When the 6-cation-layer brookite TiO₂(001) slab in vacuum (Miller indices referred to a 9.2 × 5.4 × 5.1 Å cell, NH substituted for O, 2 per 50 Å² surface cell on each side) is calculated with r²SCAN+rVV10 (remark: not checked against measurements), the average metal–oxygen bond distance for surface O bonded to 3 cations is 1.98 Å and the avg. Bader charge of surface O (CN = 3) is -1.17 e. When a C atom (in C2H6Ga; bonded to 3 H and Ga; one of 2 alike) of the adsorbed product of the step O-H* + GaMe3 → O-GaMe2* + CH4 on hydroxylated α-Al₂O₃(0001) surface with 15.3 bridging OH groups per nm² (coverage = 0.73/nm2) is calculated with HSE06 ΔSCF on r²SCAN+rVV10 geometries (remark: its lab check passed, but had no case like this; the product may have lower forms), the C 1s binding energy (referenced to the vacuum level of the adsorbate-free surface, calibrated to one measured line) is 288.24 eV. We ran r²SCAN+rVV10 on the etch step *RuCl + *Cl → RuCl2(g) (the Ru is an adatom, and takes Cl from the terrace) on Ru(0001) with a terrace Cl coverage of 4.0 nm⁻² (1.01 nm² surface cell) (remark: not checked against measurements) and found that its E(adsorbed product, lowest form found) − E(reactant state) is -0.20 eV. We ran PBEsol on ZrO₂ (polar orthorhombic, Pca2_1) with Sc on 6.25% of cation sites and O-site vacancies of which 1.56% of O sites are compensating and 1.56% uncompensated (unstressed, one Zr₃₀Sc₂O₆₂ SQS, uniform polarization inversion, SA-type oxygen displacement across the cation planes, Pbcm structure on the path) (remark: not checked against measurements) and found that its switching barrier Eb is 131.7 meV per formula unit, its energy of the switched state relative to the initial state, with the dopant sites unchanged is 9.9 meV per formula unit and its ½ΔP on switching, c-axis component is 66.1 μC/cm². We ran r²SCAN+rVV10 on the reaction O-SiH2(NEt2)* + N2O → O-SiH(NEt2)(OH)* + N2 (oxidant's insertion; following O-H* + SiH2(NEt2)2 → O-SiH2(NEt2)* + HNEt2; the grafted Si is bonded to one O of the surface) on α-cristobalite SiO₂(101) surface with a single-silanol density of 4.9 nm⁻² (1.63 nm² surface cell) and found that its zero-point energy correction to the activation energy from the adsorbed state is -0.09 eV, its zero-point vibrational energy (ZPVE) correction to the TS energy, relative to the separated reactants is -0.07 eV, its ΔZPE_ads before reaction is 0.02 eV and its ZPE correction to the reaction energy, separated reactants → separated products is 0.01 eV. We ran CCSD(T)//ωB97X-D3(BJ) on the gas-phase dissociative electron attachment e⁻ + EtCHO → CH2CHO⁻ + CH3 (parent molecule: propanal) (remark: not checked against measurements) and found that its thermodynamic energy threshold E_thr at 0 K is 1.73 eV. When the reaction NiCp2* → Ni(Cp)* + (Cp)* on Ni/Si-terminated NiSi(111) is calculated with rev-vdW-DF2 (remark: this method missed its lab check; the saddle has no imaginary mode on a rigid slab; the saddle is mainly another motion than the bond's breaking), the transition-state energy relative to the adsorbed reactant is 1.35 eV and the apparent activation energy relative to the gas-phase reactant is -0.56 eV. When the gas-phase reaction SiH3(OiPr) → SiH2 + iPrOH is calculated with ωB97M(2)//PBE0-D3(BJ) (remark: not checked against measurements), the reaction enthalpy change, ΔH_rxn (298 K) is 314.5 kJ mol⁻¹. We ran B3LYP-D4/C-PCM with no outer waters on aqueous [GaCl2(OH)(H2O)2] (trigonal bipyramidal, singlet) and found that its O-H bond distance (most positive H) is 0.973 Å, its ZPE is 172.1 kJ mol⁻¹ and its number of atoms directly bonded to the gallium atom is 5. We ran ωB97M-V//r²SCAN+rVV10 on Hf(NMe2)4 adsorbed on bare monoclinic ZrO2(-111) (coverage 0.75 × 10¹⁴ cm⁻², molecular state) (remark: not checked against measurements) and found that its binding energy to the surface (negative if bound) is -4.11 eV. When gaseous Mo(PF3) (name: (trifluorophosphine)molybdenum) is calculated with ωB97X-D3(BJ) (remark: a ground state's spin is unsure), the Mo-P internuclear distance is 2.239 Å. We ran HSE06 on r²SCAN geometries on an In atom (bonded to 5 O; 3.55 Å from the defect) at an O vacancy holding one H (charge +1; as H on metal; the missing O was bonded to 2 In, 1 Ga and 1 Zn; nearest metals Ga at 1.9 Å, In at 2.4 Å, In at 2.5 Å, Zn at 2.6 Å and In at 3.4 Å) in a-InGaZnO (In:Ga:Zn = 3:1:1) (remark: such values missed their lab check, which had only other elements; a learned potential made the glass) and found that its ¹¹⁵In nuclear quadrupole coupling constant (C_Q) is 198 MHz.